{"formula": "gaseous LaCp2", "case": "name: bis(cyclopentadienyl)lanthanum", "xc": "ωB97X-D3(BJ)", "zero-point energy [eV]": 4.559}
{"formula": "gaseous Fe(dmbd)(CO)2", "case": "name: dicarbonyl(2,3-dimethylbutadiene)iron", "xc": "ωB97X-D3(BJ)", "remark": "a ground state's spin is unsure", "zero-point energy [eV]": 4.360}
{"formula": "gaseous ClF2⁻", "case": "singlet, anion of: chlorine difluoride", "xc": "ωB97X-D3(BJ)", "zero-point energy [eV]": 0.093}
{"formula": "gaseous WCl4⁺", "case": "doublet, cation of: tungsten tetrachloride", "xc": "ωB97X-D3(BJ)", "zero-point energy [eV]": 0.154, "lowest harmonic vibrational frequency [cm^-1]": 92, "highest harmonic frequency [cm^-1]": 491}
{"formula": "gaseous PbS⁺", "case": "doublet, cation of: lead monosulfide", "xc": "ωB97X-D3(BJ)", "zero-point energy [eV]": 0.024, "harmonic vibrational wavenumber [cm^-1]": 383}
{"formula": "gaseous SiH3(vinyl)", "case": "name: vinylsilane", "xc": "ωB97X-D3(BJ)", "zero-point energy [eV]": 1.839}
{"formula": "gaseous SiMe3(OAc)⁻", "case": "doublet, anion of: (acetato)trimethylsilane", "xc": "ωB97X-D3(BJ)", "remark": "the ion is at best metastable", "zero-point energy [eV]": 4.372}
{"formula": "gaseous WO2(OH)⁻", "case": "singlet, anion of: hydroxodioxotungsten", "xc": "ωB97X-D3(BJ)", "zero-point energy [eV]": 0.499, "lowest harmonic vibrational frequency [cm^-1]": 122, "highest harmonic frequency [cm^-1]": 3924}
{"formula": "gaseous W(CO)4(OH2)⁺", "case": "doublet, cation of: aquatetracarbonyltungsten", "xc": "ωB97X-D3(BJ)", "zero-point energy [eV]": 1.599}
{"formula": "gaseous BCl2(OSiMe3)", "case": "name: dichloro(trimethylsiloxy)borane", "xc": "ωB97X-D3(BJ)", "zero-point energy [eV]": 3.364}
{"formula": "gaseous TeCl(NHMe)", "case": "name: chloro(methylamido)tellurium", "xc": "ωB97X-D3(BJ)", "zero-point energy [eV]": 1.523, "lowest harmonic vibrational frequency [cm^-1]": 89, "highest harmonic frequency [cm^-1]": 3611}
{"formula": "gaseous GeH2I2⁺", "case": "doublet, rearranged, cation of: diiodogermane", "xc": "ωB97X-D3(BJ)", "zero-point energy [eV]": 0.476, "lowest harmonic vibrational frequency [cm^-1]": 112, "highest harmonic frequency [cm^-1]": 2296}
{"formula": "gaseous Si(NH2)4⁺", "case": "doublet, cation of: tetraaminosilane", "xc": "ωB97X-D3(BJ)", "zero-point energy [eV]": 2.867}
{"formula": "gaseous TaOCl⁻", "case": "doublet, anion of: chlorooxotantalum", "xc": "ωB97X-D3(BJ)", "zero-point energy [eV]": 0.086}
{"formula": "gaseous Si(iPr)F3⁻", "case": "doublet, anion of: trifluoro(isopropyl)silane", "xc": "ωB97X-D3(BJ)", "remark": "the ion is at best metastable", "zero-point energy [eV]": 2.751}
{"formula": "gaseous Si(NEtMe)(OMe)3", "case": "name: (ethylmethylamino)trimethoxysilane", "xc": "ωB97X-D3(BJ)", "zero-point energy [eV]": 6.582}